Simulation summary

[DD-PBE0 on HSE06 geometries] alpha-GaN, nitrogen interstitial, charge +2, spin 1/2, about C1 symmetry, nucleus: Ga with 4 N at 1.89 to 2.05 Å, 2.77 Å from the atom with the most spin: ⁶⁹Ga quadrupole coupling constant = 68.1 MHz, net spin within the atom's Voronoi cell = 0.034 electrons